Simulation summary

## Mg(NH₂) + F⁻ channel of DEA to gaseous MgF(NH₂)
B2GP-PLYP-D3(BJ)//ωB97X-D3(BJ) results
remark: not checked against measurements
thermochemical threshold energy at 0 K: 2.68 eV

## phosphorus–bromine neutral-atom pair in isolation, energies in the center-of-mass system, classical scattering by the repulsive branch of the lowest state identified
scalar-relativistic CCSD(T) results
remark: not checked against measurements
momentum-transfer cross section (at 100 eV): 3.77 Å²
momentum-transfer cross section (at 300 eV): 2.15 Å²
momentum-transfer cross section (at 1000 eV): 1.05 Å²

## a Si dangling bond (backed by one Ge, one O and one Si) near the interface of HfO2/SiO2 on Si0.75Ge0.25(001) strained to Si, 0.6 Å into the Si0.75Ge0.25 from interface 1, the upper (001) face of Si0.75Ge0.25 against SiO2, total charge 0, reaction: among the atoms of Si-Cl + H2O, a step that breaks Si-Cl and O-H and forms Si-O, Hf-Cl and O-H
r2SCAN+rVV10 results
remark: one path at one site in one model; a more direct path may be much lower; not checked against measurements
energy of the transition state relative to the neutral passivated site alone and H2O in the gas: 1.84 eV

## MoP in P6̄m2, Al_Mo center, rich conditions defined by equilibrium with the elemental solids or by vacancy formation energies falling to zero, other intermetallic or compound phases disregarded
optB86b-vdW on r2SCAN geometries results
remark: not checked against measurements
solution energy (Mo-rich, Al from bulk Al): 2.25 eV
solution energy (P-rich, Al from bulk Al): 0.88 eV

## the gas-phase ion-pair formation e⁻ + V(iPr)Cl3 → V(iPr)Cl2⁺ + Cl⁻ + e⁻
PBE0-D3(BJ)//ωB97X-D3(BJ) results
remark: not checked against measurements
thermochemical threshold energy at 0 K: 7.82 eV

## reaction CH₃C(O)OOH + SiH(OH)(SiH₃)(OSiH₃) → CH₃COOH + Si(OH)₂(SiH₃)(OSiH₃) in aqueous solution, non-ionized species at 1 mol·L⁻¹ in pure water, solvent not modeled explicitly
LC-ωPBE-D3(BJ)/SMD//B3LYP-D4 results
remark: checked against only a few measurements
Gibbs energy of reaction at 25 °C: -453.7 kJ/mol

## ordered Hf₀.₅Zr₀.₅O₂ in Pc, C_O center, polar orthorhombic phase, Hf and Zr in alternate (001) planes, charge +1, spin 1/2, on the O site with 2 Hf and 2 Zr at a mean 2.19 Å, about C1 symmetry, nucleus: Hf with 6 O at 2.02 to 2.36 Å and 1 C at 2.53 Å, 2.53 Å from the atom with the most spin
r2SCAN on HSE06 geometries results
remark: this charge is never the stable one
net spin on the atom (in its Voronoi cell): 0.038 electrons

## clean RuAl(110), surface Ru atom (bonded to 6 Al and 4 Ru, and to C and O of the adsorbate; level with the adsorbate-free surface's top heavy atom) beside intact adsorbed hexafluoroacetylacetone (enol), at a coverage of 1.00/nm²
RPBE ΔSCF on r2SCAN+rVV10 geometries results
remark: its lab check passed, but had no case like this; its calibration, in a metal, may not carry over
core-level Ru 3d5/2 binding energy (from the Fermi level, calibrated to one measured line): 279.07 eV

## 2×1-reconstructed Si₀.₅Ge₀.₅(100) surface, one Cl per dimer atom, etch step (*Si)GeCl3 + HCl(g) → *SiH + GeCl4(g) (HCl breaking the last Ge-Si back bond; once the site has reacted with 2 Cl2), starting geometry around one Ge atom: Ge-Cl bonds of 2.17, 2.17 and 2.17 Å, Ge-Si bond of 2.52 Å, in a cell of 1.22 nm²
HSE06-D3(BJ)//r2SCAN+rVV10 results
remark: r2SCAN+rVV10 missed its lab check on barriers; a barrierless path may exist; a higher saddle may lie on the way; includes the strain of a crowded layer; one random arrangement of the alloy; the saddle covers only a later part of the step
activation barrier (from the adsorbed state): 0.76 eV
transition-state energy (relative to the separated reactants): 0.54 eV
overall barrier (largest rise from any state to a later one, desorption included): 0.76 eV

## Si3N4, recoiling Si atom, β-Si3N4 structure, bonded to 4 N, 182-atom cell at 0 K, kicked along [0.23 0.03 -0.26 1], 60° from pointing at a bonded neighbour, on a line that passes 1.2 Å from the N atom 3.4 Å ahead
r2SCAN molecular dynamics results
remark: not checked against measurements; from the kinematics of one head-on collision with a free atom
minimum H ion energy to give the threshold recoil (for any lasting damage): 256 eV
minimum He ion energy to give the threshold recoil (for any lasting damage): 78.3 eV
minimum B ion energy to give the threshold recoil (for any lasting damage): 42.6 eV
minimum F ion energy to give the threshold recoil (for any lasting damage): 35.5 eV
minimum Ar ion energy to give the threshold recoil (for any lasting damage): 35.3 eV
minimum As ion energy to give the threshold recoil (for any lasting damage): 43.1 eV

## amorphous indium gallium zinc oxide (In:Ga:Zn = 1:3:6 in atomic ratio) with interstitial hydrogen, simulation cell of 154 atoms, sample ID 6
HSE06 + transition-state theory with r2SCAN prefactors results
remark: a learned potential made the glass; the activation energy is too high, to judge by measurements
log10 of the defect's diffusivity in cm²/s (charge +1, at 100 °C): -14.1
log10 of the defect's diffusivity in cm²/s (charge +1, at 200 °C): -11.4
log10 of the defect's diffusivity in cm²/s (charge +1, at 300 °C): -9.7
log10 of the defect's diffusivity in cm²/s (charge +1, at 400 °C): -8.5

## CoSn-type NiIn, r2SCAN lattice parameters and atomic positions
r2SCAN + Boltzmann transport with a constant relaxation time results
remark: this method missed its lab check on Hall coefficients for a constant mean free path; so anisotropic that a polycrystal's value can lie far from the mean
ordinary weak-field Hall coefficient at 295 K (negative if electron-like) (field along a): 1.92 ×10⁻¹⁰ m³/C
ordinary weak-field Hall coefficient at 295 K (negative if electron-like) (field along c): -5.89 ×10⁻¹⁰ m³/C
ordinary weak-field Hall coefficient at 295 K (negative if electron-like) (averaged over directions): -0.685 ×10⁻¹⁰ m³/C

## gaseous CFClBr, name: bromochlorofluoromethyl radical
CCSD(T)//ωB97X-D3(BJ) results
remark: not checked against measurements
vertical ionization energy: 8.97 eV
vertical electron affinity: 0.80 eV
adiabatic electron affinity: 2.24 eV
anion vertical detachment energy: 3.42 eV

## amorphous Si₄₄O₆₆ cell representing SiOₓ at x = 1.5, one H2O molecule
rev-vdW-DF2 on r2SCAN+rVV10 geometries results
remark: not checked against measurements; the glass is a bond-switching model
solution energy at the lowest site (from the free gas, negative if bound, median over 5 cells): -0.57 eV

## amorphous ternary oxide containing indium and gallium in a mole ratio of 2 to 1, O atom (bonded to 3 In and 1 Ga at 2.06 to 2.13 Å), quenched structure 2, no defects
HSE06 on r2SCAN geometries results
remark: such values missed their lab check; a learned potential made the glass
quadrupole coupling C_Q of ¹⁷O: 1.31 MHz

## wurtzite ZnO in P63mc, Ga on Zn's site next to Li on Zn's site, charge 0
r²SCAN results
Bader charge of Zn (one atom 3.9 Å from the defect's centre): 1.27 e
Bader charge of Zn (mean over 2 atoms 4.2 Å from the defect's centre): 1.27 e
Bader charge of Zn (one atom 4.3 Å from the defect's centre): 1.27 e
Bader charge of Zn (mean over 2 atoms 4.5 Å from the defect's centre): 1.27 e
Bader charge of Zn (one atom 4.7 Å from the defect's centre): 1.27 e

## gaseous BCl2I, name: dichloroiodoborane
binary-encounter-Bethe (BEB) theory on Hartree-Fock orbitals with an ωB97M-V threshold results
remark: not checked against measurements
total electron-impact ionization cross section at 10 eV: 0.0141 Å²
total electron-impact ionization cross section at 12 eV: 0.622 Å²
total electron-impact ionization cross section at 15 eV: 2.23 Å²
total electron-impact ionization cross section at 20 eV: 5.34 Å²
total electron-impact ionization cross section at 30 eV: 9.31 Å²
total electron-impact ionization cross section at 50 eV: 12.1 Å²

## gas-phase ion-pair formation e⁻ + BuPO3H2 → CH3CH2CH2CH2PO2OH⁺ (rearranged) + H⁻ + e⁻, parent molecule: butylphosphonic acid
ωB97M-V//ωB97X-D3(BJ) results
remark: not checked against measurements
thermochemical threshold energy at 0 K: 11.44 eV

## amorphous ternary oxide containing gallium and zinc in a mole ratio of 1 to 5, Ga atom (bonded to 4 O; 3.85 Å from the defect) at an O vacancy (charge 0; the missing O was bonded to 4 Zn; nearest metals Zn at 1.6 Å, Zn at 1.7 Å, Zn at 1.7 Å, Zn at 1.9 Å and Zn at 3.7 Å)
HSE06 on r2SCAN geometries results
remark: such values missed their lab check; a learned potential made the glass
quadrupole coupling C_Q of ⁷¹Ga: 31.0 MHz

## tin–hafnium neutral-atom pair in isolation, energies in the center-of-mass system, classical scattering by the repulsive branch of the lowest state identified
scalar-relativistic r2SCAN results
remark: not checked against measurements
momentum-transfer cross section (at 100 eV): 5.53 Å²
momentum-transfer cross section (at 300 eV): 3.54 Å²
momentum-transfer cross section (at 1000 eV): 2.03 Å²
momentum-transfer cross section (at 3000 eV): 1.14 Å²

## gas-phase reaction Al(N(CH3)2)(C2H5)2 → AlH(C2H5)2 + CH3NCH2
transition-state theory on CCSD(T)//PBE0-D3(BJ) with Lindemann falloff results
remark: the same calculation in ωB97M-V missed its lab check on main-group rates; the saddle lies below the separated products
log10 of the rate constant in s⁻¹ (300 °C, in 100 Pa of N2): -2.1

## gas-phase dissociation MoOCl(OMe) → MoOCl + OCH3
ωB97M-V//ωB97X-D3(BJ) results
remark: not checked against measurements
bond dissociation energy at 0 K: 4.06 eV

## aluminum–ruthenium neutral-atom pair in isolation, energetically most favorable electronic state identified
scalar-relativistic r2SCAN results
highest occupied orbital energy (1.8 Å apart): -3.69 eV
highest occupied orbital energy (2 Å apart): -3.67 eV

## MgO, Hᵢ center, charge state -1
r²SCAN results
Bader charge of Mg (mean over 4 atoms 1.8 Å from the defect's centre): 1.67 e
Bader charge of O (mean over 4 atoms 2.1 Å from the defect's centre): -1.66 e
Bader charge of O (mean over 7 atoms 3.5 Å from the defect's centre): -1.67 e
Bader charge of Mg (mean over 4 atoms 3.5 Å from the defect's centre): 1.66 e